Computed values

Ba2IrO4 (space group I4/mmm), +0.5% biaxial strain in the (110) plane
functional: LDA
density of states within about 0.2 eV of the Fermi level: 0.541 states/eV per atom

tetragonal HfRu2Sb2 (space group #139)
functional: HSE06
theoretical band gap: 0.00 eV

orthorhombic RbLi2F3 (space group #71)
functional: PBEsol
bulk modulus: 49 GPa

rhombohedral ordered Si0.5Ge0.5 (space group #166)
functional: mBJ
theoretical band gap: 0.92 eV
measured: Si0.5Ge0.5 (alloy, amorphous): optical gap 1.45 eV (film, hydrogenated a-Si,Ge:H, about 50 at.% Ge, glow discharge, Tauc plot)

SrAlF6 (space group Fm-3m), +3.6% biaxial strain in the (001) plane, other dimensions held
functional: PET-MAD-S 1.6 (machine-learned potential)
lowest optical phonon at the zone centre (negative if imaginary): 28.18 cm⁻¹

orthorhombic CaLa2Al2 (space group #65)
functional: mBEEF
density of states within about 0.2 eV of the Fermi level: 1.165 states/eV per atom

BaSrRu4Ge2AsP (space group Amm2)
functional: PET-OMAD-S (machine-learned potential)
shear modulus (Hill average): 56.17 GPa
Young's modulus (Hill average): 137.0 GPa
highest zone-centre vibration of the computed cell: 379.0 cm⁻¹
energy of mixing from Sr2Ru4Ge2AsP and Ba2Ru4Ge2AsP in the Amm2 structure: 11.58 meV/atom
Poisson's ratio (Hill average): 0.220
longitudinal speed of sound in a polycrystal: 4.526 km/s

rhombohedral CaInSCl (space group #160)
functional: G0W0+BSE
binding energy of the lowest direct exciton: 0.543 eV
energy of the lowest bright exciton: 3.165 eV
refractive index at 589 nm with excitons: 2.476

Zr2RuZn (space group P4/mmm)
functional: HSE06
remark: without LO-TO splitting
highest zone-center phonon frequency: 237 cm-1

tetragonal HfPdZn2 (space group #123)
functional: N12
formation energy: -0.29 eV/atom

monoclinic Li2GaRhO4 (space group #10)
functional: N12
remark: doubtful: it includes the strain energy of another functional's geometry
formation energy: -1.60 eV/atom

orthorhombic NbZr2C (space group #63), (010) plane strained biaxially by +1%
functional: PBEsol
remark: without LO-TO splitting
highest zone-center phonon frequency: 496 cm-1